Computed values

[DFT (LDA)] Ta5Cr in P-3m1: density of electronic states g(E) within roughly 0.2 eV on either side of the Fermi level = 1.199 states/eV per atom
[PBEsol+SOC] Ag3AsSe4 in P-43m, -1.6% isotropic strain within the (111) plane: density of electronic states g(E) within roughly 0.2 eV on either side of the Fermi level = 0.417 states/eV per atom
[BEEF-vdW] InAl5 in P4/mmm: density of electronic states g(E) within roughly 0.2 eV on either side of the Fermi level = 0.450 states/eV per atom
[DFT (LDA)] Ti2RuRh in Fm-3m: density of electronic states g(E) within roughly 0.2 eV on either side of the Fermi level = 0.869 states/eV per atom, avg. Fermi velocity vF = 3.370 10⁵ m/s
[DFT (LDA)] Nb5Cr in Cmmm (remark: doubtful: the average over energy may be far from the value at the Fermi level itself, and can even change the other way): density of electronic states g(E) within roughly 0.2 eV on either side of the Fermi level = 1.261 states/eV per atom
[WC] TaIr3 in P6_3/mmc: density of electronic states g(E) within roughly 0.2 eV on either side of the Fermi level = 0.362 states/eV per atom
[HSE12s] HfNiSi4 in R-3m, constrained to the TiNiSi4 lattice (remark: doubtful: the average over energy may be far from the value at the Fermi level itself, and can even change the other way): density of electronic states g(E) within roughly 0.2 eV on either side of the Fermi level = 0.230 states/eV per atom
[mTASK] B2 CoFe in Pm-3m, -3% biaxial strain in the (111) plane: density of electronic states g(E) within roughly 0.2 eV on either side of the Fermi level = 0.180 states/eV per atom, avg. Fermi velocity vF = 10.25 10⁵ m/s, near-EF spin polarization = 26.84 %, maximum local spin moment = 3.100 μ_B [observed: unstrained Fe0.5Co0.5 (B2, Pm-3m): ordered moment 3 μB (for Fe, ordered alloy, approximate value, polarised neutron diffraction)]
[TM] B3AlNSb3 in R3m: density of electronic states g(E) within roughly 0.2 eV on either side of the Fermi level = 0.315 states/eV per atom
[OFR2] Pb3Ge5 in Pmm2: density of electronic states g(E) within roughly 0.2 eV on either side of the Fermi level = 0.149 states/eV per atom
[HSEsol] Hf2InN in R3m: density of electronic states g(E) within roughly 0.2 eV on either side of the Fermi level = 0.280 states/eV per atom, avg. Fermi velocity vF = 6.099 10⁵ m/s
[r²SCAN-L] ordered HfCuSiAs0.5P0.5 in P4mm: density of electronic states g(E) within roughly 0.2 eV on either side of the Fermi level = 0.166 states/eV per atom
[DFT-HSE06] MgNi2P2 in I4/mmm: density of electronic states g(E) within roughly 0.2 eV on either side of the Fermi level = 0.304 states/eV per atom
[DFT (LDA)] Ti2SSe2Te in P3m1: density of electronic states g(E) within roughly 0.2 eV on either side of the Fermi level = 0.362 states/eV per atom
[DFT-PBEsol] AgZn2Al in Pmmn, on the lattice of CuZn2Al: density of electronic states g(E) within roughly 0.2 eV on either side of the Fermi level = 0.186 states/eV per atom
[DFT (LDA)] PtCu2In in I-4m2: density of electronic states g(E) within roughly 0.2 eV on either side of the Fermi level = 0.317 states/eV per atom, avg. Fermi velocity vF = 8.628 10⁵ m/s
[r²SCAN+rVV10] HfZr2Pt3In3 in Amm2: density of electronic states g(E) within roughly 0.2 eV on either side of the Fermi level = 0.256 states/eV per atom
[DFT-HSE06] PdGe in P2_13, P = 10 GPa: density of electronic states g(E) within roughly 0.2 eV on either side of the Fermi level = 0.239 states/eV per atom
[rSCAN] TiRh3 in Pm-3m, +1.5% uniaxial strain along [001]: density of electronic states g(E) within roughly 0.2 eV on either side of the Fermi level = 0.879 states/eV per atom, avg. Fermi velocity vF = 4.217 10⁵ m/s, total energy per atom referenced to zero strain = 2.448 meV atom⁻¹, uniaxial stress (tension positive) = 3.918 GPa
[DFT (LDA)] Y2CuAgSn in Amm2, P = 6 GPa: density of electronic states g(E) within roughly 0.2 eV on either side of the Fermi level = 0.699 states/eV per atom
[revTPSS] Mg2NiPd in Fm-3m: density of electronic states g(E) within roughly 0.2 eV on either side of the Fermi level = 0.523 states/eV per atom, avg. Fermi velocity vF = 5.670 10⁵ m/s
[WC] VMoN in P4/nmm: density of electronic states g(E) within roughly 0.2 eV on either side of the Fermi level = 0.574 states/eV per atom
[MS-B86bl] YNi in Cmcm: density of electronic states g(E) within roughly 0.2 eV on either side of the Fermi level = 0.736 states/eV per atom, avg. Fermi velocity vF = 3.771 10⁵ m/s
[DFT-PBEsol] HfRhPdCu in Pmmm: density of electronic states g(E) within roughly 0.2 eV on either side of the Fermi level = 0.217 states/eV per atom, avg. Fermi velocity vF = 3.467 10⁵ m/s, polycrystalline shear modulus in the Voigt-Reuss-Hill approximation = 93.16 GPa, Young's modulus E in the Hill approximation = 242.2 GPa, orientationally averaged unscreened plasma frequency = 2.686 eV, ρ0λ averaged over transport directions = 41.22 10⁻¹⁶ Ω m²
[DFT-PBEsol] CaCu in Cmcm: density of electronic states g(E) within roughly 0.2 eV on either side of the Fermi level = 0.537 states/eV per atom, avg. Fermi velocity vF = 5.539 10⁵ m/s
[DFT (LDA)] Ti6PdSn in Pm-3: density of electronic states g(E) within roughly 0.2 eV on either side of the Fermi level = 1.185 states/eV per atom
[DFT-HSE06] CaScSe2 in R-3m: density of electronic states g(E) within roughly 0.2 eV on either side of the Fermi level = 0.388 states/eV per atom, avg. Fermi velocity vF = 5.685 10⁵ m/s
[MS-B86bl] AgCuAl4 in P3m1 (remark: doubtful): density of electronic states g(E) within roughly 0.2 eV on either side of the Fermi level = 0.331 states/eV per atom
[AM05] Ni3In in P6_3/mmc, +3% isotropic strain within the (11-20) plane: density of electronic states g(E) within roughly 0.2 eV on either side of the Fermi level = 1.246 states/eV per atom, near-EF spin polarization = -35.35 %, maximum local spin moment = 0.179 μ_B
[DFT-PBEsol] ordered Zr0.5Ti0.5PdSi2 in P4mm: density of electronic states g(E) within roughly 0.2 eV on either side of the Fermi level = 0.525 states/eV per atom, polycrystalline shear modulus in the Voigt-Reuss-Hill approximation = 85.13 GPa, Young's modulus E in the Hill approximation = 213.0 GPa, elastic stiffness constant C11 = 239.5 GPa, elastic stiffness constant C12 = 134.9 GPa, elastic stiffness constant C13 = 86.54 GPa
[DFT (LDA)] FePdCu2 in P4mm, ε_[100] = +1%, uniaxial: density of electronic states g(E) within roughly 0.2 eV on either side of the Fermi level = 0.661 states/eV per atom, avg. Fermi velocity vF = 3.911 10⁵ m/s, near-EF spin polarization = -47.01 %, maximum local spin moment = 2.668 μ_B
[rSCAN] HfAgGa in P-6m2, on the lattice of HfAgSi: density of electronic states g(E) within roughly 0.2 eV on either side of the Fermi level = 0.434 states/eV per atom, avg. Fermi velocity vF = 5.658 10⁵ m/s